Within HSE, Zr$_3$Ni$_4$Ge$_2$Si$_2$ (Immm, No. 71) (+3% biaxial strain in the (010) plane) is found to have a cell volume per atom of 15 Å³ per atom.